[RPBE//r2SCAN+rVV10] SrF₂(111) surface, reaction Sr(HCOO)2* → Sr vacancy + Sr(HCOO)2(g) at a top Sr atom (originally bonded to 7 F), 1.29 nm^2 surface supercell (remark: not checked against measurements): energy to desorb the etch product = 3.63 eV